r²SCAN with semicore states run on amorphous InGaZnO4 (cooled at 270 K/ps), O atom (bonded to 1 In and 2 Ga at 1.81 to 2.13 Å), defect-free, quenched sample 1 (remark: such values missed their lab check; a learned potential made the glass) finished: ¹⁷O quadrupolar coupling constant C_Q = 5.69 MHz